ωB97M-V/SMD//B3LYP-D4 with no outer waters predicts that aqueous [Bi(OH)3] (trigonal pyramidal, singlet) has a lowest Wiberg index between bismuth and a hydroxo ligand of 0.66 and a maximum bismuth–hydroxide bond order (Wiberg) of 0.68.